Crystal, System, Theory, Remark, Charge-state transition level (+1/−1) under the CBM [eV], "+1/-1 defect level depth below the conduction band edge (positive = below EC), after any hop to a lower-energy site in each charge state [eV]"
V_O + 1H defect complex in a-InGaZnO4 (270 K/ps quench), mean over 3 sites with 2 In + 2 Zn around the site, HSE06, "a learned potential made the glass; not checked against measurements; the RPA puts such levels lower in energy; leaves out sites that trap nothing; some of its traps are shallow in r2SCAN, and may ionise in a larger cell", -0.63, -0.69